First-principles data

compound  space group  system  method  remark  result
D019 Ti$_3$In  No. 194  bismuth-for-titanium substitution, 1 in 18  r²SCAN  doubtful: the average over energy may be far from the value at the Fermi level itself, and can even change the other way  DOS within ~0.4 eV of E$_F$ 1.114 states/eV per atom
MgZnSn  No. 36  lithium-for-zinc substitution, 1 in 8  r²SCAN  -  DOS within ~0.4 eV of E$_F$ 0.207 states/eV per atom
ordered Sr$_{0.5}$Ca$_{0.5}$Bi$_3$  No. 123  germanium-for-bismuth substitution (next to 8 Bi and 4 Sr), 1 in 24  HISS  doubtful  DOS within ~0.4 eV of E$_F$ 0.426 states/eV per atom
CaScZn4  F-43m  Hg substituting for Zn, 1 in 16  r2SCAN-L  -  DOS within ~0.4 eV of E$_F$ 0.546 states/eV per atom
SrLa$_2$InN  No. 10  gallium-for-indium substitution, 1 in 6  r²SCAN  -  DOS within ~0.4 eV of E$_F$ 0.503 states/eV per atom
Ba2SrV3O9  P-3m1  -  SCAN+rVV10  -  DOS within ~0.4 eV of E$_F$ 0.348 states/eV per atom; spin polarization near the Fermi level 89.15 %; maximum local spin moment 1.050 Bohr magnetons
VPt$_9$Pd$_2$  No. 123  nickel-for-platinum substitution (site 4 of 4), 1 in 36  PBEsol  -  DOS within ~0.4 eV of E$_F$ 1.298 states/eV per atom
LaRhSi$_2$  No. 15  yttrium-for-lanthanum substitution, 1 in 8  PBEsol  -  DOS within ~0.4 eV of E$_F$ 0.539 states/eV per atom
Pt$_6$Pd$_2$B  No. 225  -  PBEsol  -  DOS within ~0.4 eV of E$_F$ 1.245 states/eV per atom
GeSi$_4$C$_2$  No. 8  -  optB88-vdW  -  DOS within ~0.4 eV of E$_F$ 0.178 states/eV per atom
Sr$_3$TaTi$_2$O$_9$  No. 164  neutral antisite tantalum on the strontium sublattice (site 1 of 2), 45-atom cell  HSE06  -  DOS within ~0.4 eV of E$_F$ 0.161 states/eV per atom
Ag$_2$CuSiS$_4$  No. 82  -  LDA  doubtful: the average over energy may be far from the value at the Fermi level itself, and can even change the other way  DOS within ~0.4 eV of E$_F$ 0.556 states/eV per atom